Computed values

compound & system & theory & remark & transition level above valence band of Si (-1/-2) [eV] \\
\hline
N_Si–H complex near the SiO$_2$/Si(001) interface (model 2) & a-SiO$_2$ side of interface 1, d = 0.8 Å & HISS & one site in one model; one charge is only metastable; includes a wider rearrangement of the stack; the same calculation in HSE06 missed its lab check & 1.56 \\